Calculated properties

According to r2SCAN+rVV10, the hexagonal CdS(0001)A/rhombohedral Bi2Te2S(0001) interface has an ideal work of separation of 0.355 J m⁻², a minimum distance across the interface d_min of 3.16 Å and an interfacial dipole energy of 0.684 eV.
At the r2SCAN+rVV10 level, the cubic TiC(100)/hexagonal Ti2AlC(0001) interface shows an ideal work of separation of 4.04 J m⁻², a minimum distance across the interface d_min of 2.19 Å and a work function difference (film minus the substrate) of -0.222 eV.